Simulation summary

La<sub>2</sub>Cu<sub>3</sub>AgGe<sub>4</sub> in P-4m2, tetragonal
functional: r2SCAN
E<sub>form</sub>: -0.53 eV per atom

NaInCl2F2 in P2/c
functional: r2SCAN+SOC
VB spin splitting: 0.00 meV
k-linear spin-splitting coefficient of the valence band: 0.00 eV Å
spin-splitting energy ΔE (CB): 0.00 meV
spin-splitting parameter α of the conduction band: 0.00 eV Å

SiP2Se6 in R3
functional: r2SCAN+rVV10
m<sub>e</sub>*: 0.27 m_0

Ag<sub>2</sub>PdCl<sub>2</sub>F<sub>2</sub> in Cmce, orthorhombic
functional: r2SCAN shifted to the HSE06 gap
calculated blueshift of the absorption onset from the bandgap: 0.58 eV
direct-transition absorption onset at α = 10 × 10⁴ cm⁻¹: 3.49 eV
direct-transition absorption coefficient α(589 nm): 0.00 per μm
ideal PCE at 0.5 μm absorber thickness (direct transitions only): 4.1 %